{"compound": "ordered Sc0.5Al0.5N", "space_group": "I41/amd", "system": "biaxially strained by -0.75% in the (001) plane", "method": "PET-OMAD-S (machine-learned potential)", "total energy per atom referenced to zero strain [meV per atom]": 1.412, "average in-plane normal stress (+ tensile, − compressive) [GPa]": -3.096}